compound; symmetry; system; functional; result
NiSe; R-3m; sheet, 4 layers; HSE06+D3(BJ); vacuum work function 5.01 eV
ordered Sr0.5Ca0.5Te2; P4/nbm; -; SCAN0; calculated bandgap energy 1.67 eV